Compound & Space group & Functional & Result \\
\hline
monoclinic Co2FeLa8 & C2/m, no. 12 & DFT-r2SCAN & shortest La–Co bond length 2.39 Å; shortest La–Fe bond length 2.63 Å \\
orthorhombic Cu4CaSi2 & Cmmm, no. 65 & DFT-r2SCAN & average partial charge on calcium by Bader partitioning 1.38 e; average partial charge on copper by Bader partitioning -0.19 e; average partial charge on silicon by Bader partitioning -0.32 e \\